When Sr2Cu4ZnGa3 (space group No. 115) is calculated with DFT-r2SCAN, the imaginary part of the interband dielectric function at 0.5 eV is 59, the imaginary part of the interband dielectric function at 0.75 eV is 40, the imaginary part of the interband dielectric function at 1 eV is 38, the imaginary part of the interband dielectric function at 1.25 eV is 31, the imaginary part of the interband dielectric function at 1.5 eV is 22 and the imaginary part of the interband dielectric function at 2 eV is 16.